Calculated properties

Formula	Space group	System	Functional	Result
Bi1 Na3 S4	I-42m, No. 121	on the lattice of Ag3BiS4	r2SCAN+SOC	calculated band gap 1.79 eV
LiY2Ag	P4/mmm	-	r²SCAN	density of states within about 0.2 eV of the Fermi level 0.712 states/eV per atom; mean Fermi velocity 4.069 10⁵ m/s